Task: estimate the HSE06 result for manganese incorporated on the vanadium sublattice (site 1 of 3) in orthorhombic Rh4 Ru1 V3 (#38) (1 in 12) (remark: doubtful: the cells may be in different spin or electronic states, so their differences needn't come from the stated change).
Answer: substitution energy -1.58 eV

Q: What does r2SCAN give for S substituting for N in pyrite-type GeN2 (Pa-3) (1 in 16)?
A: The substitution energy is 4.27 eV.

Q: What does rev-vdW-DF2 give for strontium incorporated on the barium sublattice in tetragonal Ag2 As1 Ba1 Bi1 (#129) (1 in 8)?
A: The substitution energy is 0.41 eV.

Q: What does PET-OMAD-S+D3(BJ) (machine-learned potential) give for silicon incorporated on the arsenic sublattice (site 6 of 6) in monoclinic ordered In₀.₅Ga₀.₅P₀.₂₅As₀.₇₅ (#6) (1 in 12)?
A: The substitution energy is 1.16 eV.

Q: What does r2SCAN give for P substituting for S in AgBiSBr2 (Cmcm) (1 in 6) (remark: doubtful: it includes the strain energy of another functional's geometry)?
A: The substitution energy is 1.39 eV.

Task: estimate the r2SCAN result for substitutional tin (site 1 of 2) in 4H-Ag (#194) (1 in 36) (remark: doubtful).
Answer: substitution energy -0.19 eV

Q: What does HSE06 give for In substituting for Mg in MgLaSn (P63/mmc) (1 in 12) (remark: doubtful: it includes the strain energy of another functional's geometry)?
A: The substitution energy is 0.17 eV.

Q: What does PBEsol give for osmium incorporated on the iron sublattice (next to 8 Fe) in D03 Fe₃Ga (1 in 24)?
A: The substitution energy is 1.14 eV.

Task: estimate the HSE06 result for zinc incorporated on the silicon sublattice in hexagonal Pt1 Si3 Y2 (#191) (1 in 12) (remark: doubtful: it includes the strain energy of another functional's geometry).
Answer: substitution energy 0.94 eV

Task: estimate the PBEsol result for antimony incorporated on the phosphorus sublattice in triclinic Fe1 O5 P1 Zn1 (#2) (1 in 4).
Answer: substitution energy 4.71 eV

Task: estimate the PBEsol result for nitrogen incorporated on the carbon sublattice (site 1 of 3) in rhombohedral C5 Mo1 Ti4 (#166) (1 in 20).
Answer: substitution energy -2.21 eV

Task: estimate the PET-OMat-S (machine-learned potential) result for Mn substituting for Au in AuIn2 (Fm-3m) (1 in 8).
Answer: substitution energy 1.19 eV

Task: estimate the HSE06 result for Al substituting for Cd (site 3 of 3) in PbCdS2 (P1) (1 in 6) (remark: doubtful: it includes the strain energy of another functional's geometry).
Answer: substitution energy 0.20 eV

Task: estimate the rev-vdW-DF2 result for magnesium incorporated on the niobium sublattice in 2H-NbSe₂ (#194) (1 in 8) (remark: doubtful: it includes the strain energy of another functional's geometry).
Answer: substitution energy 1.96 eV

Q: What does SCAN+rVV10 give for potassium incorporated on the rubidium sublattice (8-fold site) in tetragonal H5 Mg1 Rb3 (#140) (1 in 12)?
A: The substitution energy is 0.00 eV.

Task: estimate the PET-OMAD-S (machine-learned potential) result for Ti substituting for Ta in Ta4AlSi (I422) (1 in 16).
Answer: substitution energy -0.16 eV

Q: What does SevenNet-0 (machine-learned potential) give for H substituting for N in Ti7GaN2 (Fm-3m) (1 in 8)?
A: The substitution energy is 2.78 eV.

Task: estimate the OFR2 result for zirconium incorporated on the niobium sublattice in trigonal Co4 Nb1 W1 (#164) (1 in 6) (remark: doubtful: it includes the strain energy of another functional's geometry).
Answer: substitution energy -0.14 eV

Q: What does PBEsol give for antimony incorporated on the cobalt sublattice in melilite-type Sr₂CoGe₂O₇ (1 in 4)?
A: The substitution energy is 0.57 eV.

Task: estimate the HSE06 result for molybdenum incorporated on the mercury sublattice in cinnabar (HgS) (1 in 12) (remark: doubtful: it includes the strain energy of another functional's geometry).
Answer: substitution energy 1.14 eV

Task: estimate the PBEsol result for strontium incorporated on the barium sublattice in tetragonal Au1 Ba2 Sb1 (#123) (1 in 16).
Answer: substitution energy 0.06 eV

Task: estimate the PBEsol result for zinc incorporated on the indium sublattice (3-fold site) in hexagonal Ba3 In5 (#194) (1 in 20).
Answer: substitution energy 0.61 eV

Q: What does SCAN give for Ge substituting for Al in RuAl2 (I4/mmm) (1 in 32)?
A: The substitution energy is 1.09 eV.

Q: What does PET-OMat-S+D3(BJ) (machine-learned potential) give for Sc substituting for Hf in HfS3 (P21/m) (1 in 8)?
A: The substitution energy is 0.46 eV.

Q: What does PBEsol give for silicon incorporated on the aluminum sublattice (site 2 of 5) in tetragonal Al7 La2 Mg1 (#115) (1 in 28)?
A: The substitution energy is 0.33 eV.

Q: What does PBEsol give for tellurium incorporated on the platinum sublattice in cubic N2 Pt1 (#205) (1 in 8)?
A: The substitution energy is 3.81 eV.

Q: What does BEEF-vdW give for nickel incorporated on the iridium sublattice (next to 12 Ir) in tetragonal Ir3 Rh1 (#123) (1 in 24) (remark: doubtful: it includes the strain energy of another functional's geometry)?
A: The substitution energy is 0.14 eV.

Task: estimate the PET-OMat-S (machine-learned potential) result for tin incorporated on the iron sublattice in orthorhombic Al6 Fe1 (#63) (1 in 4).
Answer: substitution energy 3.74 eV

Task: estimate the r2SCAN result for Ba substituting for La in Sr2LaTaO6 (P21/c) (1 in 4).
Answer: substitution energy 4.71 eV

Task: estimate the TM result for Ru substituting for Ir in Sc2Ir (Fd-3m) (1 in 8) (remark: doubtful: it includes the strain energy of another functional's geometry).
Answer: substitution energy 1.04 eV

Q: What does PBEsol give for Li substituting for Cu in MgPd2Cu (C2/m) (1 in 8)?
A: The substitution energy is -0.44 eV.

Task: estimate the r2SCAN result for tin incorporated on the gallium sublattice (site 2 of 5) in monoclinic As1 Ga5 In1 N5 (#8) (1 in 15).
Answer: substitution energy 1.91 eV